## pair of neutral He and Mo atoms in vacuum, lowest electronic state found
scalar-relativistic r²SCAN results
energy of the next electron configuration found above the lowest (0.07 Å apart): 0.29 eV
energy of the next electron configuration found above the lowest (0.1 Å apart): 0.49 eV
energy of the next electron configuration found above the lowest (0.125 Å apart): 0.56 eV
energy of the next electron configuration found above the lowest (0.15 Å apart): 0.58 eV
energy of the next electron configuration found above the lowest (0.2 Å apart): 0.63 eV
energy of the next electron configuration found above the lowest (0.25 Å apart): 0.60 eV

## B$_{2}$H$_{6}$ adsorbed on the Mo(110)(2×1)-O surface with O in threefold hollows at 1/2 ML, coverage 0.89 per nm², intact
r²SCAN+rVV10 results
remark: at best metastable, as a reacted form is lower in r2SCAN+rVV10
deformation energy of the surface: 0.05 eV
deformation energy of the adsorbate: 0.04 eV
interaction energy of the deformed adsorbate and surface: -0.55 eV
nonlocal dispersion term of the adsorption energy: -0.27 eV

## a free-standing (101) film of 5 cation layers cut from tetragonal (P42/nmc) Hf0.5Zr0.5O2, indexed on a 3.6 × 3.6 × 5.2 Å cell, Hf and Zr in alternate planes, at -1.5% biaxial strain, bare
one-shot HSE06 on r²SCAN+rVV10 orbitals and geometries results
remark: this method missed its lab check; the k-mesh can miss a band edge
ionisation energy (from the bulk band edge, polarization's positive face): 8.38 eV
ionisation energy (from the bulk band edge, polarization's negative face): 8.45 eV

## a-InGaZnO (In:Ga:Zn = 4:1:1), O atom (neighbours Ga at 1.94 Å (which has 4 O), Ga at 1.98 Å (3 O), In at 2.23 Å (6 O), In at 2.41 Å (5 O); 1.71 Å from the defect) at an O vacancy (charge 0; the missing O was bonded to 1 In and 2 Ga; nearest metals Ga at 1.4 Å, In at 1.9 Å, Ga at 2.0 Å, In at 3.5 Å and In at 3.6 Å)
r²SCAN with half a core hole results
remark: such values missed their lab check; a learned potential made the glass
shift of the onset of the O K-edge absorption (relative to the same atom without the defect): 0.20 eV
shift of the centroid of the O K-edge absorption (relative to the same atom without the defect): -0.38 eV